rutile TiO2, interstitial H atom (H_i), charge 0, spin 1/2, about C1 symmetry, nucleus: Ti with 6 O at 1.97 to 2.12 Å, with the most spin | r²SCAN on HSE06 geometries (remark: hardly checked against measurements for such a metal; the orbital term is left out, and may be large; in a test radical the isotropic part was over 25% off the all-electron value) | A_dip(⁴⁷Ti) (A∥ = A_iso + 2A_dip): 8.83 MHz